Simulation summary

Formula & Space group & Case & Method & a-axis length [Å] & Unit cell dimension c [Å] & Average nearest-neighbor distance at the 12-coordinate dopant site [Å] & Lattice volume change on a per-atom basis [%] \\
\hline
MgAu$_{5}$Al & P4/mmm, tetragonal & silver-for-gold substitution (Ag$_{\mathrm{Au}}$) (12-fold site), 1/20 substitution & r²SCAN & 4.221 & 6.992 & 2.931 & 0.055 \\